Calculated properties

Task: estimate the r2SCAN meta-GGA result for diffusion of interstitial Cu in rhodium monosilicide in No. 62 (axes b < a < c).
Answer: Bader charge of Cu (at the transition state) -0.08 e, magnetic moment of Cu (at the transition state) 0 μB, relaxation volume (at the transition state) 14.2 Å³, shortest Cu-Si distance (at the transition state) 2.19 Å and shortest Cu-Rh distance (at the transition state) 2.41 Å

Task: estimate the r2SCAN on r2SCAN+rVV10 geometries result for a surface Cu atom (bonded to 9 Cu, and to Sb of the adsorbate; level with the adsorbate-free surface's top heavy atom; one of 3 alike) beside reacted SbI3 (split into Sb (on Cu) and 3 × I (on Cu)) on pristine Cu(111) (coverage 1.14 per nm²) (remark: other products may be lower).
Answer: Bader charge of Cu (ground state) -0.08 e and Bader charge of Cu (with the core hole, counting its charge) 0.43 e

Q: What does r2SCAN meta-GGA give for a defect pair of an Al substitutional on Hf and the Cu interstitial in baddeleyite-type hafnium dioxide (charge -2, atom: Cu with 3 O at 1.93 to 2.51 Å, 1 Al at 2.56 Å and 3 Hf at 2.56 to 2.75 Å, part of the defect)?
A: The Bader charge of Cu (ground state) is -0.03 e.